PBE predicts that hexagonal yttrium cobalt telluride Y₆CoTe₂ (space group P-62m, No. 189) has a net magnetization of 0.00 μB per atom.
r2SCAN gives cristobalite-type BAsO₄ (space group I-4, No. 82) a volumetric mass density of 3.62 g/cm3 and a decomposition energy ΔEd (compound minus competing phases) of -50 meV atom⁻¹. Experiment gives it a density of 3.64 g/cm³.
PBE gives hexagonal calcium nickel boride Ca₃Ni₁₃B₂ (space group P6/mmm, No. 191) a largest atomic magnetic moment of 0.50 Bohr magnetons, a magnetisation μ0M of 0.15 T, a magnitude of the spin polarization at the Fermi level of 50 % and an energetic preference for ferromagnetism over the lowest-lying alternative ordering of 1 meV per magnetic atom.
r2SCAN predicts that tetragonal radium gold silicide RaAu₂Si₂ (space group I4/mmm, No. 139) has a ΔEf of -0.34 eV atom⁻¹.
r2SCAN+rVV10 predicts that tetragonal sodium copper oxide NaCuO (space group P4/mmm, No. 123) has a bulk modulus of 71 GPa.
PBEsol predicts that Ba2Ni2O5 (space group I41/amd) has a ΔEf of -1.72 eV atom⁻¹.
r2SCAN gives rhombohedral cesium tantalum fluoride CsTaF₆ (space group R-3, No. 148) a volumetric mass density of 4.89 g/cm3, a decomposition energy ΔEd (compound minus competing phases) of -64 meV atom⁻¹ and a cohesive energy (E_coh) of 5.28 eV atom⁻¹.
r2SCAN+U gives orthorhombic potassium manganese gallium oxide KMn₂GaO₆ (space group Cmcm, No. 63) a volumetric mass density of 3.76 g/cm3 and a decomposition energy ΔEd (compound minus competing phases) of -44 meV atom⁻¹.
HSE06 predicts that K2Cr4O13 (space group C2) has a theoretical band gap of 3.35 eV.
r2SCAN predicts that orthorhombic KBaW₂O₃N₃ (space group Cmc2₁, No. 36) has a V/N of 14.2 Å³/atom.
r2SCAN with spin-orbit coupling gives MoSBr (space group F-43m) a VBM spin splitting (r2SCAN) of 106 meV, a CBM spin splitting (r2SCAN) of 0.000 meV, a r²SCAN conduction-band-edge Rashba constant of 0.00 eV Å and a valley splitting at the valence band maximum (r2SCAN) of 106 meV.
r2SCAN+rVV10 predicts that tetragonal sodium strontium tantalum oxide Na₂SrTa₂O₇ (space group I4/mmm, No. 139) has a bulk modulus of 140 GPa.
r2SCANh predicts that orthorhombic potassium calcium antimonide KCaSb (space group Pnma, No. 62) has a net magnetization of 0.00 μB per atom.
r2SCAN predicts that CsCuF4 (space group I4/mcm) has an energy cost of F₂ loss of 0.90 eV per molecule and a first-stage gravimetric F₂ release capacity of 2.3 %.
r2SCAN+D3 predicts that Rb3(BF4)(BH4)2 (space group Imm2) has a net magnetization of 0.00 μB per atom.
r2SCAN predicts that orthorhombic magnesium vanadium oxide Mg₂VO₃ (space group Imm2, No. 44) has a net magnetization μ₀M with unconstrained spin directions of 0.03 T and a stabilization energy of the lowest collinear or noncollinear state relative to the ferromagnet of 252 meV per magnetic atom.
r2SCAN+rVV10 predicts that hexagonal uranium scandium antimonide U₃ScSb₅ (space group P6₃/mcm, No. 193) has a ΔEf of -0.77 eV atom⁻¹.
r2SCAN+rVV10 gives KI2 (space group I4/mmm) a ΔEf of -1.10 eV atom⁻¹.
r2SCAN gives HfAl (space group Pm-3m) a theoretical band gap of 0.00 eV.
PBE gives hexagonal chromium cobalt germanide CrCoGe (space group P6₃/mmc, No. 194) a net magnetization of 0.00 μB per atom.
r2SCAN predicts that triclinic nickel iridium oxide NiIrO₃ (space group P-1, No. 2) has a volumetric mass density of 9.61 g/cm3, a decomposition energy ΔEd (compound minus competing phases) of 119 meV atom⁻¹ and a cohesive energy (E_coh) of 4.98 eV atom⁻¹.
HSE06 gives layered perovskite Rb₂MgF₄ a theoretical min. direct gap of 8.75 eV.
r2SCAN gives tetragonal magnesium iron gallium sulfide MgFeGaS₄ (space group I-4, No. 82) a volumetric mass density of 2.95 g/cm3, a decomposition energy ΔEd (compound minus competing phases) of 70 meV atom⁻¹ and a cohesive energy (E_coh) of 3.91 eV atom⁻¹.
r2SCAN gives monoclinic mercury platinum oxide Hg₂Pt₃O₈ (space group C2/m, No. 12) a ΔEf of -0.55 eV atom⁻¹.
PBEsol predicts that rhombohedral CsFe(CN)₃ (space group R3m, No. 160) has a net magnetization of 0.00 μB per atom.
r2SCAN predicts that cubic osmium zirconium silicide Os₂ZrSi (space group Fm-3m, No. 225) has a net magnetization of 0.00 μB per atom.
r2SCAN+U gives tetragonal cesium chromium bromide Cs₂CrBr₄ (space group I4/mmm, No. 139) a ΔEf of -1.59 eV atom⁻¹.
r2SCAN predicts that triclinic C₅H₃N₂Cl₅ (space group P1, No. 1) has a theoretical min. direct gap of 2.92 eV.
r2SCAN predicts that orthorhombic vanadium manganese cobalt arsenide VMn₂Co₃As₃ (space group Imm2, No. 44) has a V/N of 14.1 Å³/atom.
r2SCAN+U predicts that orthorhombic lithium iron chromium fluoride LiFeCrF₆ (space group Cmmm, No. 65) has a ΔEf of -2.91 eV atom⁻¹.
r2SCAN+rVV10 gives tetragonal lead copper oxide Pb₄CuO₅ (space group P4, No. 75) a largest atomic magnetic moment of 0.59 Bohr magnetons, a magnetisation μ0M of 0.00 T and an energetic preference for ferromagnetism over the lowest-lying alternative ordering of -23 meV per magnetic atom.
r2SCAN predicts that tetragonal Gd-Pd-In compound Gd₂Pd₂In (space group P4/mbm, No. 127) has a net magnetization of 0.00 μB per atom.